Computed values

- Mo(110)/wz-Al₀.₆₇Sc₀.₃₃N(0001)/Mo(110) heterostructure under short-circuit conditions, 8 cation planes thick, ordered alloy with zigzag chains of the rarer cation, bcc Mo strained to fit the film, single domain, with Si in place of all the outermost cations at its top interface, at the top electrode: PBEsol on r²SCAN+rVV10 geometries (remark: the same calculation in r2SCAN+rVV10 missed its lab check; an interface reacted; includes any change in the interface's bonding) electron barrier with polarization pointing away from the electrode minus that with it pointing toward the electrode -1.16 eV
- short-circuited Ir/o-Hf₀.₅Zr₀.₅O₂/Ir heterostructure (polar Pca2_1 phase, all layers (111)-oriented), 6 cation planes thick, ordered alloy, fcc Ir strained to fit the film, abrupt single-domain model, polarization counted from cubic fluorite, with 1/2 O removed for each outermost cation at its top interface, at the top electrode: PBEsol on r²SCAN+rVV10 geometries (remark: the same calculation in r2SCAN+rVV10 missed its lab check; includes any change in the interface's bonding) electron barrier with polarization pointing away from the electrode minus that with it pointing toward the electrode 0.01 eV